DFT results

Q: What does DFT (PBE) give for a (110)-oriented CaF2-type nickel disilicide surface (d_slab = 3.8 Å) (remark: doubtful: it includes the strain energy of another functional's geometry)?
A: The specific surface energy is 1.2 J m⁻².

Task: estimate the DFT (PBE) result for tungsten chromium molybdenum nitride (W3CrMo2N6) (R3, no. 146) (remark: doubtful: it includes the strain energy of another functional's geometry).
Answer: enthalpy of formation -0.5 eV/atom